First-principles data

## uncovered (110) face of tantalum, C atom (in C10H8Mg; bonded to H and 2 C, and to 3 Ta of the surface) of reacted MgCp2 (split into C10H8Mg (on Ta) and 2 × H (on Ta)), at a coverage of 0.81/nm²
r²SCAN on r²SCAN+rVV10 geometries results
remark: other products may be lower
Bader atomic charge q(C) in the electronic ground state: -0.51 e
Q_Bader of C (final state, incl. core-hole charge): -1.23 e
screening electrons gained by the adsorbate with the core hole (Bader count, which overstates charge transfer): 0.76

## amorphous gallium zinc oxide with an atomic Ga:Zn ratio of 1:2, Zn atom (bonded to 4 O; 3.32 Å from the defect) at an O vacancy (charge +2; the missing O was bonded to 4 Zn; nearest metals Zn at 1.9 Å, Zn at 2.1 Å, Zn at 2.4 Å, Zn at 3.0 Å and Zn at 3.3 Å)
r²SCAN results
remark: such values missed their lab check; a learned potential made the glass
⁶⁷Zn NMR quadrupolar coupling parameter C_Q: -18.6 MHz
electric field gradient asymmetry parameter: 0.77

## RhCl(PF₃)₂* dissociation to Rh(PF₃)₂* + Cl* on Cl/Rh(211) with an initial coverage of 5.6 Cl atoms/nm², simulation cell of 1.78 nm² in the surface plane
harmonic transition-state theory on optB88-vdW//rev-vdW-DF2 results
remark: the same calculation in rev-vdW-DF2 missed its lab check on clean surfaces' barriers; a bond is so stretched that an adsorbate may be little more than its pieces; an adsorbed state may be short-lived; it may split as it lands; the saddle has no imaginary mode on a rigid slab; may be too fast, as any rise to the separated fragments isn't counted
log10(k_f/s⁻¹) at 200 °C: 10.1
log10(k_f/s⁻¹) at 300 °C: 10.5
log10(k_f/s⁻¹) at 400 °C: 10.8

## Mg,Ta-codoped polar orthorhombic HfO₂ (Pca2₁) with 3.12% Mg and 6.25% Ta on the cation sites, no applied stress, one SQS realization with cell contents Hf₂₉Ta₂MgO₆₄
GGA-PBEsol results
remark: not checked against measurements
arithmetic mean of the Voigt and Reuss bulk moduli: 214 GPa
arithmetic mean of the Voigt and Reuss shear moduli: 111 GPa

## H_i in a-In-Ga-Mg-O (In:Ga:Mg = 1:1:1), 154-atom supercell, sample 6, E_F at the CBM, referenced to ½H₂
DD-PBE0 results
remark: a learned potential made the glass; not checked against measurements
formation energy at the most stable site in charge state +1: -0.17 eV
minimum E_form over sites (q = -1, non-hydride structures omitted at q = -1): -0.26 eV

## titanium disilicide in Cmcm, I bound to the Ti vacancy, I with 10 Si and 3 Ti neighbors, one Si having left its site to become an antisite on the Ti sublattice, including vacancy formation, I from HI with H₂ as by-product, Ti chemical potential from pure Ti
r²SCAN+rVV10 on rescaled r²SCAN geometries results
remark: not checked against measurements
dissolution energy neglecting zero-point vibrations: 8.35 eV
dissolution energy with r2SCAN zero-point correction: 8.37 eV

## monoclinic HfO₂(1̄11) ALD starting surface with 2.3 terminal hydroxyls and 2.3 bridging hydroxyls (OH) per nm², reaction O-H* + VO(OiPr)3 → O-VO(OiPr)2* + iPrOH (first ligand exchange), 1.31 nm² slab cell
r²SCAN+rVV10 results
d_V-O (new bond, final state): 1.72 Å

## amorphous Si4O5N2, reaction Si-O + HCl → Si-Cl + H-O of one molecule with one Si-O bond, at one 1.64 Å bond picked as typical, with the attacked Si bonded to 3 O and 1 N, and the leaving O to 2 Si at an angle of 117° to the bond
PBE0-D3(BJ) on r²SCAN+rVV10 geometries results
remark: the same calculation in r2SCAN+rVV10 missed its lab check on reaction energies; a learned potential made the glass
ΔE_r with respect to the isolated gas molecule and the empty glass host (exothermic if < 0): 1.19 eV

## N on Si's site near the interface of pseudomorphic Si0.75Ge0.25 on Si(001), interface 1, 2.4 Å into Si₀.₇₅Ge₀.₂₅, 4×Si coordination
TASK results
remark: one site in one model; shallow levels aren't counted
stable defect charge at E_F − E_V = 0, with E_V that of Si₀.₇₅Ge₀.₂₅: 0.00 e
stable charge state at the CBM of Si₀.₇₅Ge₀.₂₅: -1 e

## 4H-silicon carbide, substitutional Mg on the Si site adjacent to substitutional B on the Si site, 4H polytype, charge 0, C1 symmetry, local vibrational mode: the highest of 3, mostly of atoms other than the defect's B, in a phonon gap
RPBE at r²SCAN's lattice results
remark: its lab check passed, but had no case like this; the ground state's spin is unsure
wave number within the harmonic approximation: 708 1/cm

## uncovered (111) face of palladium, Cl atom (in Cl3Ti; bonded to Ti, and to Pd of the surface; one of 3 alike) of the adsorbed product of the step TiCl4 → TiCl3* + Cl*, at a coverage of 0.95/nm²
PBEsol ΔSCF on r²SCAN+rVV10 geometries results
remark: not checked against measurements; the product may have lower forms
ΔBE(Cl 2p3/2) vs. Cl bonded to Ti in TiCl₄(g) (adsorbate-free surface work function Φ added): -2.47 eV

## hydroxylated (111) surface of MgO with 13.1 bridging OH nm⁻², reaction OH* + CF3COOH → O2CCF3* + H2O (surface group's replacement), 0.91 nm² slab cell
RPBE//r²SCAN+rVV10 results
remark: not checked against measurements; a barrierless path may exist; a higher saddle may lie on the way; a lower path may exist; the saddle covers only a later part of the step; the saddle covers only part of the step; the saddle may be that of another motion
reverse activation energy, taken as the largest rise from a minimum to a saddle point: 0.52 eV

## gaseous TaCl3(OH), name: trichloro(hydroxo)tantalum
G0W0@ωB97X-D3(BJ)//ωB97X-D3(BJ) results
remark: not checked against measurements
ionization energy of occupied level 1, counted from the highest, degenerate levels grouped: 7.4 eV
ionization energy of occupied level 2, counted from the highest, degenerate levels grouped: 11.7 eV
ionization energy of occupied level 3, counted from the highest, degenerate levels grouped: 11.9 eV
ionization energy of occupied level 4, counted from the highest, degenerate levels grouped: 12.0 eV
ionization energy of occupied level 5, counted from the highest, degenerate levels grouped: 12.5 eV
ionization energy of occupied level 6, counted from the highest, degenerate levels grouped: 12.8 eV

## bare wurtzite ZnO(101̄0), ordered monolayer of the phosphonic acid C6H6F9O3P (R-PO(OH)2 → RPO3H* + H*, R = 1H,1H,2H,2H-perfluorohexyl, H* on a surface anion), 2.98 molecules/nm², 1 per cell
optB88-vdW on rev-vdW-DF2 geometries results
remark: not checked against measurements
SAM formation energy per molecule vs the unfunctionalized surface and gas-phase precursor (negative if exothermic): -4.15 eV

## amorphous In-Ga-Zn-O (In:Ga:Zn = 2:1:1), In atom (bonded to 5 O; to 6 O without the defect; 2.62 Å from the defect) at an O vacancy (charge 0; the missing O was bonded to 1 In and 2 Ga; nearest metals Ga at 1.1 Å, Ga at 1.7 Å, In at 2.6 Å, In at 3.0 Å and Zn at 3.3 Å)
r²SCAN results
remark: such values missed their lab check, which had only other elements; a learned potential made the glass
¹¹⁵In quadrupolar coupling constant C_Q: -276 MHz
electric field gradient asymmetry parameter: 0.72

## the gas-phase protolysis WHCp2(OH) + H2O → WCp2(OH)2 + H2
transition-state theory with Eckart tunneling on r²SCAN-D4//ωB97X-D3(BJ) results
remark: the same calculation in ωB97M-V missed its lab check on rates
base-10 logarithm of the limiting high-pressure rate constant k_∞ in cm³ molecule⁻¹ s⁻¹ at 100 °C: -35.6
base-10 logarithm of the limiting high-pressure rate constant k_∞ in cm³ molecule⁻¹ s⁻¹ at 200 °C: -30.8
base-10 logarithm of the limiting high-pressure rate constant k_∞ in cm³ molecule⁻¹ s⁻¹ at 300 °C: -27.6
base-10 logarithm of the limiting high-pressure rate constant k_∞ in cm³ molecule⁻¹ s⁻¹ at 400 °C: -25.4

## Zn₂SnO₄ (P₄₁₂₂):W_Sn 12.5%, 1.5×10²¹ cm⁻³, regularly spaced neutral dopants, constrained to the pristine r2SCAN cell, no SO coupling
TASK on r²SCAN geometries results
remark: the same calculation in HSE06 missed its lab check; other states lie between the host-like edges
computed Δ(E_C − E_V) on doping for the host-like band edges: 0.153 eV

## anatase TiO₂ co-doped with 1 In on Ti and 1 F on O sites per 16 formula units, most stable arrangement identified, cell fully relaxed at 0 GPa
GGA-PBEsol results
remark: the same calculation in r2SCAN+rVV10 missed its lab check; these methods wrongly put other TiO2 phases below rutile
E_rel (rutile reference): -39.1 meV per formula unit

## the gas-phase ligand exchange VCl4 + BH3 → VHCl3 + BH2Cl
ωB97X-D3(BJ) results
reacting V-Cl bond length in reactant 1: 2.12 Å
BO_Mayer(V–Cl) of the reacting bond in reactant 1: 1.20
Hirshfeld charge of V in the first reactant: 0.34 e
length of the boron–hydrogen bond that reacts in the second reactant: 1.20 Å
BO_Mayer(B–H) of the reacting bond in reactant 2: 0.98
Hirshfeld atomic charge q(B) in the second reactant: 0.18 e

## gas-phase dissociative electron attachment e⁻ + Hf(NHtBu)(OMe)3 → Hf(OMe)3 + NHtBu⁻
PBE0-D3(BJ)//ωB97X-D3(BJ) results
remark: not checked against measurements
thermodynamic threshold (T = 0 K): 3.55 eV

## the reaction Si2H6* → 2 SiH3* on Si-terminated tetragonal WSi2(112) precovered with 9.6 CO per nm², 1.24 nm² cell
harmonic transition-state theory on optB88-vdW//rev-vdW-DF2 results
remark: the same calculation in rev-vdW-DF2 missed its lab check on clean surfaces' barriers; the surface itself rearranges; the layer rearranges into a lower form than its reference; an adsorbed state may be short-lived; the layer has a lower arrangement that the search missed; the saddle has no imaginary mode on a rigid slab; counts from the reactant's rearranged layer; the top may be too high, as its layer is in a higher form than the reactant's; the search may have missed a lower arrangement of the layer; may include a further rebuilding of the surface; the layer is metastable; DFT didn't follow the whole path
log10(k_f/s⁻¹) at 200 °C: -6.3
log10(k_f/s⁻¹) at 300 °C: -3.4
log10(k_f/s⁻¹) at 400 °C: -1.3

## aluminum nitride, substitutional Zr on the Al site adjacent to substitutional Zn on the Al site, charge -1, spin 1/2, about Cs symmetry, nucleus: Zr with 5 N at 1.99 to 2.70 Å, part of the defect and with the most spin
HSE results
remark: hardly checked against measurements for such a metal; the orbital term is left out, and may be large; the isotropic part lacks core polarization
⁹¹Zr dipolar hyperfine term T (A∥ = a_iso + 2T): 19.3 MHz

## α-quartz silicon dioxide in P3₂21, substitutional Ag on the Si site, N↑ − N↓ equivalent to 0 μB at q = -1 and 1 μB at q = -2
HISS results
remark: a lower electronic state was found; such values missed their lab check
E_em^vert (e⁻ capture, initial q = -1): 2.08 eV
E_abs for electron photoemission to the conduction band from q = -2 (vertical): 5.25 eV
classical (Franck-Condon) emission energy for radiative hole capture at charge -2: 3.73 eV
E_abs for hole photoemission to the valence band from q = -1 (vertical): 6.89 eV

## OsAl in Pm-3m, W migration by the vacancy mechanism, starting from W on Os's site and a vacancy of Os, whose lowest pair has W moved to Al's site
RPBE on r²SCAN geometries results
remark: the same calculation in r2SCAN missed its lab check; may not be converged with the cell's size; an upper bound
Q at fixed vacancy concentration: 2.42 eV

## SiH2Cl adsorbed on Si-terminated IrSi(011) (axes b < a < c) precovered with 2.5 CH2CHCH2 per nm², simulation cell of 1.57 nm² in the surface plane
r²SCAN+rVV10//rev-vdW-DF2 results
remark: the same calculation in rev-vdW-DF2 missed its lab check on clean surfaces
formation energy taking SiH₄(g), HCl(g) and H₂(g) as reference states: -2.80 eV
shift in adsorption energy vs. the clean surface (positive if weaker): -0.10 eV

## uncovered (110) face of tungsten, surface W atom (bonded to 10 W, and to C of the adsorbate; level with the adsorbate-free surface's top heavy atom; one of 2 alike) beside the adsorbed product of the step CoCp2 → Co(C5H5)* + C5H5*, at a coverage of 0.88/nm²
RPBE ΔSCF on r²SCAN+rVV10 geometries results
remark: its lab check passed, but had no case like this; the product may have lower forms
W 4f7/2 BE (vs. E_F, one-point calibration to experiment): 31.11 eV
W 4f7/2 CLS relative to the substrate component: -0.28 eV

## amorphous In-Ga-Zn-O (In:Ga:Zn = 5:1:3), metal atom (of those within 4 Å) whose 1s level changes most at an O vacancy (charge +2)
LAK ΔSCF on r²SCAN geometries results
remark: not checked against measurements; a learned potential made the glass; some sites aren't minima in HSE06; some sites include a lasting rearrangement of the glass
In 3d binding energy shift scatter (1σ, 13 sites where the selected atom is In): 0.30 eV

## titanium diboride in P6/mmm, interstitial C atom, carbon in its most stable position, adjacent to 2 B, with off-site displacement of host B
r²SCAN results
smallest ħω of the three localized C modes in a rigid host lattice: 62 meV
C vibrational energy ħω (middle of three modes, frozen host lattice): 66 meV
vibrational quantum hν of C in a rigid host (stiffest of three modes): 188 meV

## gas-phase oxidative addition TaHCp2 + Si2H6 → TaH(SiH3)2Cp2
ωB97X-D3(BJ) results
q_Hirshfeld(Ta) in the product: 0.22 e

## oxygen vacancy in amorphous indium–gallium oxide (In:Ga atomic ratio 2:1), average over 10 sites, each O site surrounded by 2 In + 1 Ga
HSE results
remark: a learned potential made the glass; not checked against measurements; the RPA puts such levels lower in energy; some of its traps are shallow in r2SCAN, and may ionise in a larger cell; leaves out sites that trap nothing; at some sites another trap is over 1 eV lower
depth of the +2/0 charge-transition level below the conduction-band minimum, same site for both charge states: -0.29 eV

## InAlP₂ in P4̄m2, interstitial Cr atom
r²SCAN with HSE06 band edges results
remark: a lower state may be missing; less sure for a partly filled d or f shell; a charge may not be stable
(2+/+) defect level above the top of the valence band: 0.28 eV
(2+/+) defect level below the bottom of the conduction band: 1.99 eV

## 2D TiOBr₂ (monolayer, NbOI₂ prototype), relaxed from a polar start
r²SCAN results
remark: the same calculation in r2SCAN+rVV10 missed its lab check
polar displacement of the metals along the metal-oxygen chain axis: 0.198 Å